Computed values

compound; space group; system; theory; remark; defect formation energy [eV]
In4Al4P3As5; Cm, No. 8; neutral In vacancy (VIn) (site 4 of 4), supercell size: 32 atoms, reference: pure elements; DFT-PBEsol; doubtful; 3.67
Sc4RuZn; P4/mmm, No. 123; neutral Zn-on-Ru antisite defect (ZnRu), supercell size: 24 atoms, reference: pure elements; MS1; doubtful: it includes the strain energy of another functional's geometry; 0.70
CaAuZnGa2; Imm2, No. 44; neutral Ga vacancy (VGa) (5-fold site), supercell size: 25 atoms, reference: pure elements; r²SCAN+SOC; doubtful: it includes the strain energy of another functional's geometry; 1.39
Y6Ge2SbSe3; P-1; neutral Sb-on-Y antisite (next to 1 Ge, 2 Sb and 3 Se), 36-atom cell, from the pure elements; PET-MAD-S 1.6 (machine-learned potential); -; 3.31
Ta2NbNi3Al6; Cm, No. 8; neutral Al vacancy (VAl) (site 1 of 6), supercell size: 36 atoms, reference: pure elements; DFT-PBEsol; -; 2.12
In3Ga3P4Sb2; P1; neutral Sb-on-Ga antisite (next to 1 In, 1 P and 2 Sb), 36-atom cell, from the pure elements; DFT (LDA); doubtful: it includes the strain energy of another functional's geometry; 1.10
La3Pd4; P2_1/m, No. 11; neutral La vacancy (VLa) (7-fold site), La-rich environment, 28 atoms per supercell; DFT-PBEsol; -; 2.82
Si7Ge2Sn5; P1; neutral Si-on-Sn antisite (site 3 of 5), 42-atom cell, from the pure elements; DFT-PBEsol; -; 0.00
Rb2Ag2ZrSe2Te2; C2, No. 5; neutral Rb vacancy (VRb), supercell size: 36 atoms, reference: pure elements; PET-OMat-S (machine-learned potential); -; 2.32
Y3IrAl3SnGe; P3; neutral Ge-on-Al antisite, 27-atom cell, from the pure elements; DFT-r2SCAN; -; 0.90
SrCaGa4; F-43m, No. 216; neutral Sr vacancy (VSr), supercell size: 48 atoms, reference: pure elements; DFT-PBEsol; -; 1.70
RbAg3CdC6N6; P312, No. 149; neutral C vacancy (VC), supercell size: 34 atoms, reference: pure elements; DFT (LDA); doubtful: it includes the strain energy of another functional's geometry; 3.41
SnSi8C; P1, No. 1; neutral Si vacancy (VSi) (site 7 of 8), supercell size: 30 atoms, reference: pure elements; DFT-r2SCAN; -; 3.43
Ti3Cr2C2N3; R-3m; neutral C vacancy, 40-atom cell, from the pure elements; DFT-r2SCAN; -; 1.22
Ti4AlSiN2; P-6m2, No. 187; neutral N-on-Si antisite defect (NSi), supercell size: 32 atoms, reference: pure elements; DFT-PBEsol; -; 1.41
Ga8Te3SeS4; P1, No. 1; neutral Te self-interstitial (Te_{i}), supercell size: 32 atoms, reference: pure elements; r²SCAN+D3(BJ); -; 2.01
YScRuAg; P4mm, No. 99; neutral B interstitial (B_{i}), supercell size: 32 atoms, reference: pure elements; DFT-PBEsol; -; 0.72
Ba8Rh3Ag; R-3m, No. 166; neutral Ba vacancy (VBa) (next to 3 Rh), supercell size: 24 atoms, reference: pure elements; r²SCAN+SOC; doubtful: it includes the strain energy of another functional's geometry; 2.76
Sc3Ir2Co; P-3m1, No. 164; neutral Ir vacancy (VIr) (site 2 of 3), supercell size: 36 atoms, reference: pure elements; SevenNet-0 (machine-learned potential); -; 2.06
In7GaSe6S2; P3m1; neutral Ga-on-In antisite (site 7 of 7), 48-atom cell, from the pure elements; r²SCAN+D3(BJ); -; 0.00
Hf6RuAl2; P-62m; neutral Ru-on-Hf antisite (13-fold site), 27-atom cell, from the pure elements; DFT-HSE06; doubtful: it includes the strain energy of another functional's geometry; 0.18
Li4OsH6; R-3c, No. 167; neutral Os-on-Li antisite defect (OsLi) (6-fold site), supercell size: 44 atoms, reference: pure elements; PET-OMat-S (machine-learned potential); -; 4.28
Ga7AlN6P2; Pm, No. 6; neutral P vacancy (VP) (next to 4 Ga), supercell size: 32 atoms, reference: pure elements; DFT (LDA); doubtful: it includes the strain energy of another functional's geometry; 1.50
TiMo3Se2Te6; P3m1, No. 156; neutral Se vacancy (VSe) (next to 3 Ti), supercell size: 36 atoms, reference: pure elements; r²SCAN+rVV10; doubtful: a reported test of magnetic order or of stability may not show what is said of it; 1.31